Computed values

compound, symmetry, case, method, result
InAlGa2O6, No. 146, -, GGA-PBE, mean atomic volume 10.4 Å3/atom
Fe2PtNi9, Cmmm, +1.6% uniaxial strain along [100], GGA-PBEsol, magnetic moment per atom 0.95 Bohr magnetons per atom
In2TeSe, R3m, -, PET-OMAD-S+D3(BJ) (machine-learned potential), lowest optical phonon frequency at Γ (imaginary shown as negative) 34.56 cm⁻¹
CrSe2, P-3m1, -, GGA-PBE, density of states within about 0.2 eV of the Fermi energy 0.528 states/eV per atom; average v_F 4.115 10⁵ m/s; spin polarization near the Fermi level 65.57 %; maximum atom-resolved spin moment 2.886 Bohr magnetons
TiHfN, No. 65, -1% uniaxial strain along [100], r2SCAN meta-GGA, mean atomic volume 13.7 Å3/atom
ZnMgO2, No. 187, -, PBE+U, mean atomic volume 11.2 Å3/atom
K3NbO8, I-42m, +3.6% biaxial strain in the (100) plane, revTPSS, computed E_gap 3.00 eV
GaScMgO4, No. 160, +3% biaxial strain in the (0001) plane, r2SCAN meta-GGA, electron effective mass m* 0.43 m0